{"compound": "theta-alumina", "system": "Si–Hf defect pair (SiAl–HfAl), charge -2, Cs symmetry, atom: the defect's Si, with 4 O as neighbours", "method": "DFT (r2SCAN)", "on-site force constant along the stiffest axis (all other atoms fixed) [eV/Å²]": 28.4, "second-largest eigenvalue of the single-atom Hessian (all other atoms frozen) [eV/Å²]": 24.0, "smallest eigenvalue of the on-site force-constant matrix with all other atoms held fixed [eV/Å²]": 22.9}
{"compound": "β-silicon carbide", "system": "C–B defect pair (CSi–BSi), 3C polytype, charge 0, Cs symmetry, atom: the defect's B, with 3 C as neighbours", "method": "DFT (r2SCAN)", "on-site force constant along the stiffest axis (all other atoms fixed) [eV/Å²]": 22.2, "second-largest eigenvalue of the single-atom Hessian (all other atoms frozen) [eV/Å²]": 21.9, "smallest eigenvalue of the on-site force-constant matrix with all other atoms held fixed [eV/Å²]": 11.4}